Simulation summary

| Formula | System | Theory | Remark | Core-level Rh 3d5/2 binding energy (from the Fermi level, calibrated to one measured line) [eV] | Core-level Rh 3d5/2 binding-energy shift (relative to the substrate's own line) [eV] |
|---|---|---|---|---|---|
| adsorbate-free Rh (111) facet | surface Rh atom (bonded to 9 Rh, and to Cl and Ti of the adsorbate; 0.1 Å above the adsorbate-free surface's top heavy atom; one of 2 alike) beside the adsorbed product of the step TiCl4 → TiCl3* + Cl*, adsorption density 1.01 nm⁻² | RPBE ΔSCF on r²SCAN+rVV10 geometries | its lab check passed, but had no case like this; the product may have lower forms | 306.97 | -0.25 |